Calculated properties

amorphous Ta2O5 surface bearing 4.7 OH groups per nm², reaction [C2H5O]* + Ru(tmm)(CO)3 → [C2H5O]Ru(tmm)(CO)2* + CO (Ru(tmm)(CO)3 = tricarbonyl(trimethylenemethane)ruthenium) at a full inhibitor layer of ethanol (bound by EtOH + OH* → C2H5O* + H2O; 4.7 per nm²), less one molecule per cell,, surface cell area 1.27 nm², p = 10 Pa | transition-state theory on optB88-vdW//r2SCAN+rVV10 (remark: not checked against measurements; an unconfirmed saddle; one patch of a glass that a learned potential made; the slab has a lower form; with estimated vibrations) | log10(r_net / s⁻¹) per site at 150 °C, competing reactions neglected: -13.4 | log10(r_net / s⁻¹) per site at 250 °C, competing reactions neglected: -11.1 | log10(r_net / s⁻¹) per site at 350 °C, competing reactions neglected: -9.5
SiFI3* → SiI3* + F* on the Si-terminated CoSi2(111) surface | RPBE//rev-vdW-DF2 (remark: a lower path, on which other bonds change too, may exist; only an estimate, as no saddle converged; further bonds break past the saddle; the reactant is unbound in this method, so this means little) | Ea from the adsorbed reactant: 1.37 eV
thermal ALD of WSi2 on Si-terminated tetragonal WSi2(112) from WOCl4, then Si3H8, doses: 10 Pa for 2 s then 100 Pa for 10 s, with 5 s purges | a mean-field microkinetic model on r2SCAN+rVV10//rev-vdW-DF2 (worse than guessing on published processes) (remark: this model missed its lab check; some by-products' volatility is assumed; saturation is unsure, as dense layers rebuild the surface; no growth of WSi2, with solid SiO2 favoured; that may be false, as this functional puts deposition too far uphill; not yet steady) | net number of Si atoms deposited per unit area per cycle at 200 °C: 0.00 atoms/nm² | net number of W atoms deposited per unit area per cycle at 200 °C: 0.00 atoms/nm² | net number of Si atoms deposited per unit area per cycle at 300 °C: 0.035 atoms/nm² | net number of W atoms deposited per unit area per cycle at 300 °C: 0.017 atoms/nm²
antipolar orthorhombic (Pbca) Hf0.5Zr0.5O2 with Mg on 3.12% of the cation sites and compensating vacancies on 1.56% of the O sites, clamped to the polar phase's (111) plane at 0% biaxial strain, in its own lowest orientation, one quasi-random Zr16Hf15MgO63 cell | r2SCAN+rVV10 | average AIM (Bader) charge of Mg: 1.77 e | average AIM (Bader) charge of Hf: 2.73 e | average AIM (Bader) charge of Zr: 2.69 e | average AIM (Bader) charge of O: -1.36 e
zinc-blende AlAs (space group F-43m), Co on Al's site, net spin 2 μB at charge 0 and 3 μB at charge -1 | r2SCAN (remark: such values missed their lab check) | free-to-bound emission linewidth at 0 K (electron capture in charge state 0): 0.13 eV
Si(100)-(2×1), with one H on each dimer atom, carrying the product of Si-H* + RuCpEt(CO)2 → Si-RuEt(CO)2* + CpH, reaction RuEt(CO)2* + H2 → RuH(CO)2* + C2H6 (with further changes of bonds), surface cell area 1.18 nm², p = 10 Pa | transition-state theory on HSE06-D3(BJ)//r2SCAN+rVV10 (remark: not checked against measurements; a lower path may exist; includes a rearrangement of the surface; other bonds change too) | log10(r_net / s⁻¹) per site at 150 °C, competing reactions neglected: 2.5 | log10(r_net / s⁻¹) per site at 250 °C, competing reactions neglected: 2.5 | log10(r_net / s⁻¹) per site at 350 °C, competing reactions neglected: 2.5 | log10(r_net / s⁻¹) per site at 450 °C, competing reactions neglected: 2.5
an isolated pair of neutral Cr and Hg atoms, lowest electronic state found, relative to the separate atoms | scalar-relativistic PBE0 (remark: not checked against measurements) | energy relative to the separated atoms at R = 2.2 Å: 1.097 eV | energy relative to the separated atoms at R = 2.4 Å: 0.237 eV | energy relative to the separated atoms at R = 2.6 Å: -0.105 eV
bare α-Al2O3(0001), F atom (bonded to Al of the surface; one of 2 alike) of reacted SiF2 (split into Si (on O) and 2 × F (on Al)), coverage 0.73 per nm² | r2SCAN+rVV10 (remark: other products may be lower) | interatomic distance of the F-Al bond (adsorbate to substrate): 1.65 angstrom | perpendicular height above the outermost heavy atom of the adsorbate-free substrate: 2.2 angstrom
Al (space group Fm-3m), Te on Al's site at the coherent twin boundary on (111), relative to its site in the bulk | PBEsol on rescaled r2SCAN geometries (VASP) (remark: not checked against measurements) | relative energy of the site with local hexagonal stacking at a distance of 0.0 Å from the middle of the fault: -0.122 eV | site energy ΔE in a cubic (ABC) stacking environment, 2.3 Å from the central plane of the planar defect: -0.054 eV
an isolated pair of neutral Ar and Re atoms, lowest electronic state found, classical scattering by the repulsive part of the potential, by centre-of-mass energy | scalar-relativistic Hartree-Fock (remark: not checked against measurements) | cross section for momentum transfer at an energy of 100 eV: 4.41 Å² | cross section for momentum transfer at an energy of 300 eV: 2.67 Å² | cross section for momentum transfer at an energy of 1000 eV: 1.43 Å² | cross section for momentum transfer at an energy of 3000 eV: 0.734 Å²
amorphous In-Ga-Zn oxide (In:Ga:Zn = 1:3:6), In atom (with a share of the trapped electrons; neighbours O at 2.09, 2.29, 2.37 and 2.52 Å; nearest metal Zn at 2.97 Å; 1.81 Å from the defect) at an O vacancy (charge 0; the missing O was bonded to 2 In, 1 Ga and 1 Zn; nearest metals Zn at 1.8 Å, In at 1.8 Å, Ga at 2.3 Å, In at 2.6 Å and Zn at 3.3 Å) | LAK ΔSCF on r2SCAN geometries (remark: not checked against measurements; a learned potential made the glass; it may ionize in a larger cell) | indium 3d core-level binding energy minus its mean value in the film without defects: -0.72 eV
amorphous In-Zn oxide (In:Zn = 2:1), O atom (bonded to 4 Zn at 1.90 to 2.11 Å), defect-free, quenched sample 1 | r2SCAN (remark: such values missed their lab check; a learned potential made the glass) | ¹⁷O quadrupolar coupling constant C_Q: 2.88 MHz | quadrupolar asymmetry parameter ηQ: 0.54
InGaZnO4 (space group P2/m), Os on Ga's site, Ga and Zn ordered in rows, charge +2, spin 1/2, about Cs symmetry, nucleus: Os with 5 O at 1.82 to 2.06 Å, part of the defect and with the most spin | DD-PBE0 on HSE06 geometries (remark: transition-metal guests' couplings missed their lab check; the orbital term is left out, and may be large; the isotropic part lacks core polarization) | ¹⁸⁹Os hyperfine anisotropy (A∥ − A_iso)/2: -83.6 MHz
Sc in place of Al paired with Sc in place of Al at the 180° domain wall on (11-20) in wurtzite AlN, the armchair inversion boundary, charge 0, defect at (0.333, 0.667, 0) and (-0.667, -0.333, 0) of the non-polar parent's cell, one defect per 107 Å² of wall | r2SCAN+rVV10 | distance from Sc to its nearest bonded neighbour at the lowest-energy domain-wall site: 2.01 angstrom | QB(Sc), lowest-energy site at the wall: 1.87 e | distance from Sc to its nearest bonded neighbour in the preferred domain: 2.01 angstrom | Bader atomic charge of Sc in the domain where it is most stable: 1.88 e
uncoated TiN(100) substrate, ordered monolayer of the alkyne C14H26 (R-C≡CH → RCC* + ½ H2, R = dodecyl), packing density 3.2 molecules/nm², 2 per supercell | rev-vdW-DF2 | number of gauche dihedrals in the tail chains: 0 per cell | avg. no. of bonds to substrate: 3 per molecule | bond length ⟨r(C_mol–Ti_surf)⟩: 2.46 angstrom
vacant O site near the boundary between non-crystalline HfO2 and non-crystalline Al2O3, 0.5 Å from interface 2 in a-HfO2, coordinated by 1 Al and 3 Hf | r2SCAN (remark: one site in one model; not converged with the cell's size; the same calculation in HSE06 missed its lab check) | Fermi level above the amorphous HfO2 VBM at which charge states 0 and -2 have equal formation energy: 3.53 eV
gaseous Cu(hfac)(vtms)⁺, doublet, cation of: (hexafluoroacetylacetonato)(vinyltrimethylsilane)copper | ωB97X-D3(BJ) | stockholder (Hirshfeld) charge on Cu: 0.72 e | Hirshfeld charge on the hexafluoroacetylacetonato ligand: -0.15 e | Hirshfeld charge on the vinyltrimethylsilane ligand: 0.43 e | Hirshfeld spin population on the Cu atom: 0.64 | Hirshfeld spin population on the hexafluoroacetylacetonato ligand: 0.26 | Hirshfeld spin population on the vinyltrimethylsilane ligand: 0.10
gas-phase reaction WF6 + Si(OH)(CH3)(OSiH3)2 → W(OSi(CH3)(OSiH3)2)F5 + HF, second reactant: a molecular model of a silanol beside a methyl; surface modeled: a low-k organosilicate | PBE0-D3(BJ)//ωB97X-D3(BJ) (remark: not checked against measurements) | H(products) − H(reactants) at 298 K: -23.9 kJ mol⁻¹
silylation channel of the gas-phase TiBr4 + SiH4 reaction leading to Ti(SiH3)Br3 + HBr | PBE0-D3(BJ)//ωB97X-D3(BJ) (remark: not checked against measurements) | H(TS) − H(separated reactants) at 298 K on the singlet (S = 0) surface: 170.1 kJ mol⁻¹
antipolar orthorhombic (Pbca) ZrO2 with Ce on 12.5% of the cation sites, with the dopants clustered on neighbouring sites, relaxed lattice, Zr28Ce4O64 simulation cell | r2SCAN (remark: not checked against measurements) | calculated energy band gap (counting any defect levels): 2.38 eV
AlN(10-10) with 1 ML of NH2 on Al and 1 ML of H on N (1 ML = one per top-layer atom of that element), surface N atom (bonded to 3 H and Al; donating an H bond to F, donating an H bond to N; 0.1 Å above the adsorbate-free surface's top heavy atom) beside reacted HF (split into F (with no bond to the surface) and H (on N)), adsorbate coverage of 1.08 per nm² | r2SCAN on r2SCAN+rVV10 geometries (remark: other products may be lower) | net Bader charge of the nitrogen atom in the ground state: -1.54 e | Bader charge on core-ionised N, counting the hole's positive charge: -1.42 e
P42/nmc-phase HfO2 with 12.5% P cation substitution compensated by vacancies on 3.12% of the cation sites, σ = 0, single SQS configuration, Hf27P4O64 | LDA (remark: the same calculation in r2SCAN+rVV10 missed its lab check; the tetragonal cell is distorted, and is tetragonal only on average) | energy difference from the monoclinic phase, E − E_monoclinic: -1.5 meV per formula unit
Si(001) surface covered with SiO2, Si dangling bond (backed by three Si, a model of the Pb1 centre) near the interface, 0.6 Å into the Si from interface 2, total charge 0, reaction: Si-H + NH3 → Si-NH2 + H2 | HISS (remark: one path at one site in one model; an end point may not be fully relaxed; not checked against measurements) | product-state energy referenced to the isolated neutral passivated defect and gaseous NH3: 0.35 eV
OH-terminated a-WO3 (4.1 OH/nm²) as a model for tungsten native oxide, reaction O-H* + MoO2Cl2 → O-MoO2Cl* + HCl at a full inhibitor layer of acetic acid (bound by AcOH + OH* → C2H3O2* + H2O; 3.4 per nm²), less one molecule per cell,, A = 1.46 nm² per cell | optB88-vdW//r2SCAN+rVV10 (remark: not checked against measurements; a structure isn't fully relaxed; one patch of a glass that a learned potential made) | overall reaction energy, separated reactants to separated products: 0.00 eV
amorphous In-Ga-Zn-O (In:Ga:Zn = 2:1:2), O atom (bonded to 2 In and 1 Zn; 2.72 Å from the defect) at interstitial H (charge -1; as a hydroxyl; nearest metals Zn at 2.3 Å, In at 2.5 Å, Zn at 2.5 Å, In at 2.6 Å and Ga at 2.7 Å) | r2SCAN (remark: not checked against measurements; a learned potential made the glass; it may ionize in a larger cell; metals trap two of the electrons, and in HSE06 such forms are almost never as stable as charge +1; includes a lasting rearrangement of the glass; without the cell's charged background, about 0.2 eV higher per unit of positive charge; with the core hole its sign may differ) | initial-state ΔBE(O 1s) vs. the O mean in the defect-free film: -0.56 eV | initial-state ΔBE(O 1s) vs. the same atom without the defect: -0.06 eV
monoclinic Al7BN8 (space group Cm), zinc dopant on a boron site, alloy with ordered site occupancies | DD-RSH-CAM (remark: a charge may not be stable; a lower state may be missing; the carriers may be the host's own; this method missed its lab check) | ε(3−/−) − Ev: 5.66 eV | Ec − ε(3−/−): 0.26 eV
dissociative electron capture by gaseous HfBr2 to give HfBr + Br⁻ | ωB97M-V//ωB97X-D3(BJ) (remark: not checked against measurements; spin-contaminated) | thermodynamic energy threshold E_thr at 0 K: 1.30 eV
(001) facet of CuCl2, ligand transfer Cl* + Al(CH3)3 → CH3* + AlCl(CH3)2, which hands CH3 to a top Cu atom (originally bonded to 4 Cl), surface area of 1.67 nm² per cell | r2SCAN+rVV10 (remark: a lower magnetic state may exist; its electronic state is in doubt) | r(C–Cu) for the newly formed bond, product: 1.96 angstrom
amorphous In-Ga-Zn-O (In:Ga:Zn = 1:2:1), O atom (bonded to 2 In, 1 Ga and 1 Zn at 1.91 to 2.49 Å), pristine structure from quench run 4 | HSE06 on r2SCAN geometries (remark: such values missed their lab check; a learned potential made the glass; the sign means little, as η is near 1) | ¹⁷O quadrupolar coupling constant C_Q: -3.23 MHz
a-SiO2 with 4.1 F/nm², reaction MoCl5 → MoCl4* + Cl* (opening one of the surface's Si-O bonds), surface cell area 1.45 nm², p = 10 Pa | transition-state theory on optB88-vdW//r2SCAN+rVV10 (remark: r2SCAN+rVV10 missed its lab check on sticking probabilities; one patch of a glass that a learned potential made; the slab has a lower form; with estimated vibrations) | log k (base 10, k in s⁻¹) for the surface reaction from the adsorbed state at 250 °C: -0.9
Zn-Hf codoped zincblende AlN with 25% and 25% of the cations replaced, respectively, σ = 0, single SQS configuration, Al24Zn12Hf12N48 | r2SCAN+rVV10 | ECN(N): 3.8 | mean bond distance of N to its bonded neighbours: 1.961 angstrom
Sn–O bond cleavage by H3PO4 in the tin silicate cluster model Sn(OH)3-OSi(OH)3 in aqueous solution, 3 extra explicit H2O, [etchant] = 1 M, incoming ligand coordinates to the metal first | ωB97M-V/SMD//B3LYP-D4 (remark: this method missed its lab check; includes the metal's uptake of water; the metal may hold too few waters; forms with a further bridge, which can be much lower, were left out) | Gibbs free energy of the reactant complex relative to the separated reactants at 25 °C: -24.5 kJ mol⁻¹ | ΔG‡(TS1) vs. separated reactants (Sn–O formation, 25 °C): -3.5 kJ mol⁻¹ | free energy of intermediate 1 (bond not yet cleaved, new ligand other than water bound to the metal) at 25 °C with respect to the separated reactants: -69.8 kJ mol⁻¹ | Gibbs free energy of TS2 (2 H transfers) relative to the separated reactants at 25 °C: -40.5 kJ mol⁻¹ | second-intermediate free energy referenced to the free reactants (bond not yet broken, entering group other than water bonded to the metal, 25 °C): -44.8 kJ mol⁻¹ | Gibbs free energy of the product complex relative to the separated reactants at 25 °C: -53.7 kJ mol⁻¹